According to PBEsol on r2SCAN+rVV10 geometries, a polar o-phase (Pca21) HfO2 (010) film with 6 layers of metal ions and vacuum on both sides (polar axis [001], replacements of 3 O by 2 N, 1 per side per 26 Å² cell) (remark: not checked against measurements; the bare film is only metastable) has an energy change from the bare film (per 3 O replaced by 2 N, taking up NH3 and giving off H2O, negative if favorable) of 4.612 eV.